DFT results

* amorphous In-Zn oxide (In:Zn = 1:2), O atom (bonded to 1 In and 3 Zn at 1.92 to 2.28 Å), defect-free, quenched sample 5: r2SCAN (remark: such values missed their lab check; a learned potential made the glass) quadrupole coupling C_Q of ¹⁷O 4.24 MHz, field-gradient asymmetry η 0.13
* amorphous Ga-Zn oxide (Ga:Zn = 5:1), O atom (bonded to 3 Ga; 2.77 Å from the defect) at an O vacancy holding one H (charge -1; as H on metal; the missing O was bonded to 3 Ga and 1 Zn; nearest metals Ga at 1.6 Å, Ga at 1.7 Å, Ga at 2.3 Å, Zn at 2.6 Å and Ga at 3.4 Å): LAK on r2SCAN geometries (remark: such values missed their lab check; a learned potential made the glass; metals trap two of the electrons) quadrupole coupling C_Q of ¹⁷O 5.79 MHz